First-principles data

## trigonal CuGa$_{2}$AlO$_{5}$ (P3m1)
rev-vdW-DF2 results
density of states within about 0.2 eV of the Fermi level: 0.432 states/eV per atom

## rhombohedral CdGaSbS (R3m), +3% biaxial strain parallel to (11$\bar{2}$0)
HSE06 hybrid DFT results
computed smallest direct gap: 0.420 eV

## trigonal Pt$_{4}$Ag$_{2}$Se$_{3}$S$_{3}$ (P3m1)
TASK results
computed band gap: 0.5 eV

## tetragonal NaAlGeSe$_{4}$ (I$\bar{4}$)
GGA-PBEsol results
hole mass (harmonic mean over directions): 1.245 m_e
shear modulus (Hill average): 10.14 GPa
Young's modulus (Hill average): 26.20 GPa
elastic constant C11: 42.80 GPa
elastic constant C12: 10.44 GPa

## C32H30O8S2 (P-1), at 0.5 GPa
v2-sregTM results
hole mass (harmonic mean over directions): 5.522 m_e

## CaCrCoC2 (I-4m2)
r2SCAN meta-GGA results
formation energy: -0.1 eV per atom

## tetragonal TaP (I4$_{1}$md), +3% biaxial strain parallel to (100)
SCAN results
energy relative to the unstrained cell: 29.04 meV/atom
mean in-plane stress, positive in tension: 10.08 GPa

## cubic PbTi$_{2}$RuO$_{6}$ (Fm$\bar{3}$m), at 8 GPa
optB86b-vdW results
magnetic moment: 0.4 μB per atom

## Cu2CdGeTe4 (I-4), -4.5% biaxial strain in the (001) plane, other dimensions held
r2SCAN meta-GGA results
energy relative to the unstrained cell: 46.32 meV/atom
mean in-plane stress, positive in tension: -6.259 GPa

## Ag3NbS2Se2 (Cmm2)
PET-OMat-S (machine-learned potential) results
remark: without LO-TO splitting
highest zone-center phonon: 379 cm⁻¹

## Au5Ag4Bi (P3m1)
MS-PBEl results
density of states within about 0.2 eV of the Fermi level: 0.296 states/eV per atom

## hexagonal FeO (P6$_{3}$/mmc), up-up-down magnetic order
MS-PBEl results
magnetic moment: 0.7 μB per atom

## CuCd2AlTe4 (I-42m)
HSE06 hybrid DFT results
formation energy: -0.5 eV per atom

## tetragonal Y$_{5}$Cu$_{4}$Al (P4/mmm)
HSE06 hybrid DFT results
density of states within about 0.2 eV of the Fermi level: 0.502 states/eV per atom

## tetragonal Sc$_{3}$Rh$_{2}$Pt (P4/mmm)
MS-PBEl results
formation energy: -1.1 eV per atom

## Pb3SnSeSTe2 (Pm, No. 6), ordered, space group Pm, 20% unlike pairs
Hartree-Fock results
remark: doubtful: it includes the strain energy of another functional's geometry
energy relative to the Pm order with 40% unlike pairs: 9.698 meV/atom

## cubic Ru$_{7}$Ni (Fm$\bar{3}$m)
DFT-LDA results
remark: doubtful
density of states within about 0.2 eV of the Fermi level: 0.983 states/eV per atom

## tetragonal AuAg$_{4}$ (I4/mmm)
GGA-PBEsol results
remark: without LO-TO splitting
highest zone-center phonon: 169 cm⁻¹

## hexagonal Zr$_{3}$PtNiZnAl$_{3}$ (P$\bar{6}$)
r2SCAN meta-GGA results
density: 7.322 g/cm³
mean distance to the nearest neighbour: 2.609 Å
lattice constant a: 6.662 Å
lattice constant c: 3.976 Å
mean distance from the Zn site to its 9 nearest neighbours: 2.763 Å

## monoclinic GaBr$_{2}$ (C2/m), at 3 GPa
rev-vdW-DF2 results
remark: doubtful
hole mass (harmonic mean over directions): 0.644 m_e

## Ba2CuO3 (Immm)
r2SCAN meta-GGA results
lattice constant a: 3.798 Å
lattice constant b: 4.116 Å
lattice constant c: 13.07 Å
density: 6.279 g/cm³
mean distance to the nearest neighbour: 2.199 Å
shortest distance from Cu to its first shell of neighbours: 1.922 Å

## hexagonal Zr$_{3}$Rh$_{2}$Ga$_{4}$ (P$\bar{6}$), at 8 GPa
HSE06 hybrid DFT results
density of states within about 0.2 eV of the Fermi level: 0.201 states/eV per atom

## Ca2ZnTe3 (Immm)
PET-OMAD-S (machine-learned potential) results
bulk modulus: 45 GPa

## trigonal MgCdBe$_{2}$Te$_{4}$ (P3m1)
GGA-PBEsol results
volume: 28 Å³ per atom

## rhombohedral Cs$_{3}$MoO$_{3}$Cl$_{3}$ (R3)
r2SCAN meta-GGA results
formation energy: -2.1 eV per atom

## UNi2P2O10 (P-1)
HSE06 hybrid DFT results
computed smallest direct gap: 3.764 eV
hole mass (harmonic mean over directions): 2.337 m_e
largest spin moment on one atom: 1.738 μB

## orthorhombic YCo$_{2}$In (Pmma)
EV93 results
magnetic moment: 0.7 μB per atom

## trigonal RuIrCo (P3m1), at 4 GPa
LAK results
remark: doubtful
volume: 13 Å³ per atom

## monoclinic MoCrSb$_{4}$ (Cm), +1.2% biaxial strain parallel to (001)
PET-OMat-S (machine-learned potential) results
energy relative to the unstrained cell: 1.898 meV/atom
mean in-plane stress, positive in tension: 1.012 GPa

## Mg2AuCu3 (R-3m)
optB88-vdW results
volume: 16 Å³ per atom

## orthorhombic EuAu (Cmcm)
GGA-PBEsol results
magnetic moment: 3.6 μB per atom

## HgMgSe2 (Cmc21)
TM results
hole mass (harmonic mean over directions): 0.565 m_e